Simulation summary

SiC(110) [F-43m] deposited on SrO(100) [Fm-3m] by r2SCAN+rVV10 with HSE06 band edges -> valence offset (film less substrate) 0.18 eV, conduction offset (film less substrate) -2.37 eV
MgSiAs<sub>2</sub>(001) [I-42d] deposited on MgGeAs<sub>2</sub>(001) [I-42d], lattice match 2 by r2SCAN+rVV10 with dielectric-dependent hybrid r2SCAN band edges (remark: not checked against measurements) -> valence offset (film less substrate) -0.22 eV, conduction offset (film less substrate) 0.07 eV
Ca<sub>3</sub>Ti<sub>2</sub>O<sub>7</sub>(100) [Cmc2<sub>1</sub>] deposited on CaGeN<sub>2</sub>(001) [I-42d] by r2SCAN+rVV10 with HSE06 band edges -> valence offset (film less substrate) -1.65 eV, conduction offset (film less substrate) -1.63 eV
I-42d CuAlTe2(110) on P-4m2 AlInAs2(100) [zincblende (110)] by r2SCAN+rVV10 with HSE06 band edges (remark: not checked against measurements) -> valence offset (film less substrate) 0.11 eV, conduction offset (film less substrate) 0.82 eV
VFeSb(110) [F-43m] deposited on KHgF<sub>3</sub>(110) [Pm-3m] by r2SCAN+rVV10 with HSE06 band edges -> valence offset (film less substrate) 0.91 eV, conduction offset (film less substrate) 0.19 eV
GaAs(110) [F-43m] deposited on Ga<sub>2</sub>AsP(112) [P-4m2] [zincblende (110)], lattice match 2 by r2SCAN+rVV10 (remark: not checked against measurements) -> valence offset (film less substrate) 0.19 eV, conduction offset (film less substrate) -0.27 eV
ZnTe(110) [F-43m] deposited on AlSb(110) [F-43m] by r2SCAN+rVV10 -> valence offset (film less substrate) -0.34 eV
Pm-3m LaAlO3(110) on F-43m InAs(110) by r2SCAN+rVV10 with HSE06 band edges -> valence offset (film less substrate) -2.70 eV, conduction offset (film less substrate) 1.88 eV
P-4m2 InGaP2(112) [zincblende (110)] on Fd-3m Si(110), fit 2 by r2SCAN+rVV10 with dielectric-dependent hybrid r2SCAN band edges (remark: not checked against measurements) -> valence offset (film less substrate) -0.28 eV, conduction offset (film less substrate) 0.50 eV
F-43m BeTe(110) on I-42d MgSiAs2(110) by HSE06 (remark: this method missed its lab check) -> valence offset (film less substrate) 0.28 eV, conduction offset (film less substrate) 0.91 eV
CrN(100) [Fm-3m] deposited on Te(10-10) [P3<sub>1</sub>21] by r2SCAN+rVV10 with HSE06 band edges -> valence offset (film less substrate) -0.57 eV, conduction offset (film less substrate) 0.64 eV
MgF<sub>2</sub>(101) [P4<sub>2</sub>/mnm] deposited on Ca<sub>3</sub>V<sub>2</sub>O<sub>8</sub>(100) [C2/m] by r2SCAN+rVV10 with HSE06 band edges -> valence offset (film less substrate) -3.11 eV, conduction offset (film less substrate) 1.52 eV
TlCl(110) [Pm-3m] deposited on La<sub>2</sub>SiO<sub>5</sub>(010) [P2<sub>1</sub>/c] by r2SCAN+rVV10 with HSE06 band edges -> valence offset (film less substrate) 1.12 eV, conduction offset (film less substrate) -2.86 eV
BaNiF<sub>6</sub>(11-20) [R-3m] deposited on Rb<sub>2</sub>PtS<sub>2</sub>(011) [Immm] by r2SCAN+rVV10 with HSE06 band edges -> valence offset (film less substrate) -3.13 eV, conduction offset (film less substrate) -1.56 eV
CoAsS(010) [Pca2<sub>1</sub>] deposited on ZnSe(100) [F-43m] by r2SCAN+rVV10 with HSE06 band edges -> valence offset (film less substrate) 0.24 eV, conduction offset (film less substrate) -0.32 eV
R-3 MgTiO3(10-14) on F-43m BN(110) by r2SCAN+rVV10 with HSE06 band edges -> valence offset (film less substrate) -2.56 eV, conduction offset (film less substrate) -3.09 eV